DFT results

compound & symmetry & functional & result \\
\hline
SrCaZn4 & F-43m & r2SCAN & mean Bader charge (Sr) 1.22 e; mean Bader charge (Ca) 1.30 e; mean Bader charge (Zn) -0.63 e \\
BaMgMnTe3 & Cmcm & r²SCAN+rVV10 & mean Bader charge (Ba) 1.41 e; mean Bader charge (Mg) 1.65 e; mean Bader charge (Mn) 0.89 e; mean Bader charge (Te) -1.32 e \\
FeClF & P4$_{2}$/mmc & r²SCAN+U & mean Bader charge (Fe) 1.49 e; mean Bader charge (Cl) -0.70 e; mean Bader charge (F) -0.79 e \\
Ir$_{4}$Ca$_{3}$Ge$_{4}$ & I$\bar{4}$3m & r2SCAN & mean Bader charge (Ca) 1.43 e; mean Bader charge (Ir) -1.16 e; mean Bader charge (Ge) 0.09 e \\
BaAs & C2/m & r²SCAN+rVV10 & mean Bader charge (Ba) 1.26 e; mean Bader charge (As) -1.26 e \\
PdMgNaCl$_{6}$ & C2/c & r2SCAN & mean Bader charge (Na) 0.90 e; mean Bader charge (Mg) 1.74 e; mean Bader charge (Pd) 0.98 e; mean Bader charge (Cl) -0.60 e \\
In$_{3}$PdRh$_{2}$La$_{3}$ & P$\bar{6}$2m & r2SCAN & mean Bader charge (La) 1.40 e; mean Bader charge (Rh) -1.37 e; mean Bader charge (Pd) -1.12 e; mean Bader charge (In) -0.11 e \\
GaCu$_{3}$ & I4/mmm & r2SCAN & mean Bader charge (Cu) -0.08 e; mean Bader charge (Ga) 0.25 e \\
Rb3Bi3UTe8 & R-3m & r²SCAN+rVV10 & mean Bader charge (Rb) 0.78 e; mean Bader charge (Bi) 0.90 e; mean Bader charge (U) 1.80 e; mean Bader charge (Te) -0.86 e \\
HfHg$_{3}$Se$_{2}$F$_{6}$ & P$\bar{3}$m1 & r2SCAN & mean Bader charge (Hg) 0.69 e; mean Bader charge (Hf) 2.90 e; mean Bader charge (Se) -0.16 e; mean Bader charge (F) -0.78 e \\
Cr$_{2}$NiS$_{4}$ & C2/m & r2SCAN & mean Bader charge (Ni) 0.86 e; mean Bader charge (Cr) 1.38 e; mean Bader charge (S) -0.91 e \\
FeNi6Zn5 & Cmmm & r2SCAN & mean Bader charge (Fe) 0.46 e; mean Bader charge (Ni) -0.26 e; mean Bader charge (Zn) 0.22 e \\
Zn$_{9}$Ag$_{2}$Ca & R$\bar{3}$m & r2SCAN & mean Bader charge (Ca) 1.35 e; mean Bader charge (Ag) -0.18 e; mean Bader charge (Zn) -0.11 e \\
HgAg$_{2}$SiSeS$_{3}$ & Cm & r2SCAN & mean Bader charge (Ag) 0.43 e; mean Bader charge (Hg) 0.58 e; mean Bader charge (Si) 2.55 e; mean Bader charge (Se) -0.82 e; mean Bader charge (S) -1.06 e \\
LiNaRbAs & R3m & r²SCAN+rVV10 & mean Bader charge (Rb) 0.68 e; mean Bader charge (Na) 0.76 e; mean Bader charge (Li) 0.86 e; mean Bader charge (As) -2.29 e \\
C$_{8}$H$_{7}$CdFO$_{6}$ & P$\bar{1}$ & r²SCAN+rVV10 & mean Bader charge (Cd) 1.43 e; mean Bader charge (H) 0.40 e; mean Bader charge (C) 0.49 e; mean Bader charge (O) -1.25 e; mean Bader charge (F) -0.69 e \\